Calculated properties

crystal & symmetry & method & result \\
\hline
orthorhombic ThPN & Cmcm, no. 63 & DFT-HSE06 & calculated electronic band gap 0.00 eV \\
Na2BaSbH & P4/mmm & r2SCAN+rVV10 & DOS effective mass of electrons m$_{de}$ 0.71 m_e; m*$_{e}$ along the lightest axis 0.36 m_e; electron effective mass in the heaviest direction 0.44 m_e; energy of the next band above the CBM at the same k-point, relative to the CBM 0.00 eV; hole DOS mass 0.82 m_e; smallest principal effective mass of holes 0.24 m_e \\
hexagonal SnMg$_{3}$ & P6$_{3}$/mmc, no. 194 & DFT-r2SCAN & cell volume per atom 22.2 Å^3/atom \\
perovskite potassium magnesium hydride & - & DFT-HSE06 & E$_{form}$ -0.30 eV per atom \\